Task: estimate the PET-OMat-S (machine-learned potential) result for tetragonal AgZr4Hf (P4/mmm, #123).
Answer: modulus of rigidity (Hill average) 37.25 GPa, Hill Young's modulus EH 98.51 GPa, elastic stiffness c11 141.5 GPa, elastic stiffness c12 47.39 GPa, elastic stiffness c13 83.78 GPa and elastic stiffness c33 120.8 GPa

Q: What does PET-OMat-S (machine-learned potential) give for LaRe2B2 (I4/mmm)?
A: The lowest optical phonon frequency at Γ (imaginary shown as negative) is 66.28 cm-1.

Task: estimate the MS-PBEl result for tetragonal GaInK2Te4 (I-4, #82) (I-4 ordering, 33% unlike pairs).
Answer: calculated Eg 1.69 eV

Task: estimate the TASK result for tetragonal silver aluminum selenide (AgAlSe2) (P-4m2, #115) (+3% (001) biaxial strain).
Answer: 50th-percentile optical transition energy 7.139 eV

Q: What does DFT-PBEsol give for hexagonal GaInY4N2 (P-6m2, #187)?
A: The formation enthalpy is -1.13 eV per atom.

Task: estimate the Stillinger-Weber (force field) result for monoclinic Hg3CdZnS2Te3 (Pm, #6) (+1% (001) biaxial strain).
Answer: strain energy per atom 1.425 meV per atom and mean biaxial stress (tension positive) 0.795 GPa

Task: estimate the DFT-HSE06 result for tetragonal HgLiNaTe2 (I-4m2, #119).
Answer: electron effective mass m* 0.11 mₑ

Q: What does DFT-HSE06 give for cubic triuranium silicide?
A: The Fermi velocity averaged over the Fermi surface is 4.188 10⁵ m/s.